DFT results

We ran r2SCAN+D4 on C6H4ClNO [P21, monoclinic] (-2% (100) biaxial strain) and found that its calculated direct gap Eg,dir is 0.846 eV.
We ran HSE06 on BaO8Sr5Zr [Immm, orthorhombic] and found that its calculated direct gap Eg,dir is 4.848 eV.
When Ge2S3Sn2Te [Cm, monoclinic] is calculated with WC, the calculated direct gap Eg,dir is 0.272 eV.
We ran r2SCAN on zircon-type AsO4Yb (uniaxial strain ∥ [001]: +3%, transverse dimensions constant) (remark: 4f levels left out) and found that its calculated direct gap Eg,dir is 4.360 eV.